{"compound": "short-circuited Re/wz-GaN/Re heterostructure with all layers (0001)-oriented", "system": "8 cation planes thick, hcp Re strained to fit the film, abrupt single-domain model, at the interface that the polarization points toward", "method": "r2SCAN+rVV10", "remark": "not checked against measurements; the film reconstructed here", "Ga(film)–Re(electrode) contacts per unit interface area [per nm²]": 22.8, "minimum distance between Ga in the film and Re in the electrode [Å]": 2.67, "average Ga(film)–Re(electrode) bond length [Å]": 2.84}